First-principles data

When a (001)-oriented surface of cuprostibite (dicopper antimonide) (d_slab = 18.4 Å) is calculated with PBE, the mean NN distance is 2.610 angstrom, the film thickness measured between the outermost atomic centers is 16.15 angstrom and the minimum nearest-neighbour distance is 2.533 angstrom. When the (100) surface of CaBe2Ge2 in P4/nmm (8.1 Å film) is calculated with PBE, the mean NN distance is 2.463 angstrom, the film thickness measured between the outermost atomic centers is 6.341 angstrom and the minimum nearest-neighbour distance is 2.282 angstrom. We ran PBEsol on a (11-20)-oriented surface of CGeSiSn in R3m (d_slab = 5.6 Å) and found that its mean NN distance is 2.053 angstrom, its film thickness measured between the outermost atomic centers is 4.721 angstrom and its minimum nearest-neighbour distance is 1.778 angstrom. When a (001)-oriented surface of osbornite (titanium mononitride) (d_slab = 10.5 Å) is calculated with PBEsol, the mean NN distance is 2.059 angstrom, the film thickness measured between the outermost atomic centers is 8.530 angstrom and the minimum nearest-neighbour distance is 1.990 angstrom. We ran PBEsol on a (100)-oriented surface of MgTe3 in P-421m (d_slab = 3.9 Å) and found that its mean NN distance is 2.761 angstrom, its film thickness measured between the outermost atomic centers is 2.780 angstrom and its minimum nearest-neighbour distance is 2.670 angstrom. When a (010)-oriented surface of Au2Na2SeTe in Amm2 (d_slab = 9.3 Å) is calculated with PBE, the mean NN distance is 2.680 angstrom, the film thickness measured between the outermost atomic centers is 8.088 angstrom and the minimum nearest-neighbour distance is 2.458 angstrom. When a (11-20)-oriented surface of AsBiNi2 in P-6m2 (d_slab = 3.8 Å) is calculated with PBEsol, the mean NN distance is 2.359 angstrom, the film thickness measured between the outermost atomic centers is 2.850 angstrom and the minimum nearest-neighbour distance is 2.290 angstrom. We ran PBE on a (100)-oriented surface of La2Na2OSb2 in Imm2 (d_slab = 7.0 Å) and found that its mean NN distance is 2.677 angstrom, its film thickness measured between the outermost atomic centers is 5.012 angstrom and its minimum nearest-neighbour distance is 2.216 angstrom. When a (010)-oriented surface of monoclinic calcium acetylide-II (d_slab = 8.2 Å) is calculated with PBEsol, the mean NN distance is 1.666 angstrom, the film thickness measured between the outermost atomic centers is 6.897 angstrom and the minimum nearest-neighbour distance is 1.261 angstrom. When a free-standing 2D crystal of orthorhombic germanium monosulfide (4-layer) is calculated with rev-vdW-DF2, the mean NN distance is 2.449 angstrom, the out-of-plane distance between the outermost atoms is 18.43 angstrom and the average interlayer distance d is 5.267 angstrom. When a (11-20)-oriented surface of BInP2 in P3m1 (d_slab = 5.4 Å) is calculated with PBEsol, the mean NN distance is 2.083 angstrom, the film thickness measured between the outermost atomic centers is 4.272 angstrom and the minimum nearest-neighbour distance is 1.901 angstrom. We ran PBE on a (100) film of Pt2GeSi (about 8 Å thick ({110} on the underlying tetragonal axes), with Ta for the outermost Ge) and found that its mean NN distance is 2.491 angstrom, its out-of-plane distance between the outermost atoms is 5.142 angstrom and its dNN between a substituted site and the rest of the film is 2.510 angstrom.